Crystal & Symmetry & System & Functional & Remark & Formation energy E_f [eV] \\
\hline
Hf₄Zr₃C₇ & R-3m & neutral vacancy on the Zr sublattice (V_Zr) (site 2 of 2), 42-atom cell, from the pure elements & DFT-r2SCAN & - & 9.79 \\
Au₃In₄ & C2/m & neutral vacancy on the In sublattice (V_In) (10-fold site), 28-atom cell, Au-rich & DFT-HSE06 & doubtful: it includes the strain energy of another functional's geometry & 0.56 \\